DFT results

We ran HISS on Cs2GeCl5I in #107 and found that its calculated direct band gap is 2.584 eV.
When Ca4Cu3AuGa2 in #8 is calculated with DFT-r2SCAN, the N(E) within ~0.2 eV of E_F is 0.455 states/eV per atom.